{"formula": "α-GeTe", "sg": "R3m, rhombohedral", "case": "+1% (0001) biaxial strain", "xc": "DFT-LDA", "strain energy per atom [meV/atom]": 1.603, "average in-plane normal stress (+ tensile, − compressive) [GPa]": 1.018}
{"formula": "NaAgO", "sg": "F-43m, cubic", "case": "-2% (001) biaxial strain", "xc": "PET-MAD-S 1.6 (machine-learned potential)", "strain energy per atom [meV/atom]": 6.002, "average in-plane normal stress (+ tensile, − compressive) [GPa]": -3.365}
{"formula": "Ge2SSe3", "sg": "C2, monoclinic", "case": "+1.6% strain applied along the [001] axis", "xc": "GGA-PBE", "strain energy per atom [meV/atom]": 0.466, "uniaxial normal stress (compression negative) [GPa]": 0.328}
{"formula": "LaLuO3", "sg": "P3m1", "case": "-1.6% biaxial strain in the (0001) plane", "xc": "GGA-PBE", "strain energy per atom [meV/atom]": 6.640, "average in-plane normal stress (+ tensile, − compressive) [GPa]": -4.451}